Calculated properties

Li₃Ni₃IO₈ (space group R3̄m); r²SCAN+U; hole mass (in the ab plane) 5.0 m_e
C₂H₃N₃S (space group P2₁/c); r²SCAN+rVV10; hole mass (along b) 9.8 m_e; hole mass (at 4° from c) 24 m_e; hole mass (at 4° from the normal to the bc plane) 44 m_e
C5H5CdIN6O (space group P21/c); r²SCAN+rVV10; hole mass (along b) 6.5 m_e
LiP₄N₇ (space group C2/c); DFT-r2SCAN; hole mass (along c) 0.50 m_e
K₃Sr₂OsO₆ (space group C2/m); DFT-r2SCAN; hole mass (along a) 3.0 m_e
TaHS₂ (space group R3m); r²SCAN+rVV10; hole mass (in the ab plane) 0.68 m_e; hole mass (along c) 1.6 m_e
K2NdAcO4 (space group P2/m); DFT-r2SCAN; hole mass (along a) 0.80 m_e; hole mass (along b) 1.4 m_e; hole mass (normal to the ab plane) 5.8 m_e
C₁₂H₇F₄I₂NO (space group P1̄); r²SCAN+rVV10; hole mass (at 9° from b) 7.0 m_e; hole mass (at 5° from c) 21 m_e; hole mass (at 9° from the normal to the bc plane) 24 m_e
Ag₂CuNiF₆ (space group P2₁/c); r²SCAN+U; hole mass (normal to the ab plane) 4.7 m_e; hole mass (along b) 25 m_e; hole mass (along a) 39 m_e
Bi₄O₅I₂ (space group P2₁); DFT-r2SCAN; hole mass (along b) 1.7 m_e; hole mass (at 4° from [101]) 9.1 m_e
Fr2Na2IrO4 (space group C2/m); DFT-r2SCAN; hole mass (normal to the bc plane) 14 m_e; hole mass (along c) 40 m_e
Ba₂LaRuO₆ (space group C2/m); DFT-r2SCAN; hole mass (along b) 1.8 m_e; hole mass (along c) 2.2 m_e; hole mass (normal to the bc plane) 38 m_e
C₁₃H₉CoNO₅ (space group Imma); r²SCAN+rVV10; hole mass (along a) 3.8 m_e
Mg₂GaVN₄ (space group Pmn2₁); DFT-r2SCAN; hole mass (along a) 1.5 m_e; hole mass (along c) 1.5 m_e; hole mass (along b) 2.3 m_e
FrZnF₄ (space group I4/mcm); DFT-r2SCAN; hole mass (in the ab plane) 3.2 m_e; hole mass (along c) 2.4 m_e
TlMnVCl₆ (space group C2); r²SCAN+U+rVV10; hole mass (at 2° from [101]) 1.2 m_e; hole mass (along b) 2.7 m_e; hole mass (at 6° from [10−1]) 5.7 m_e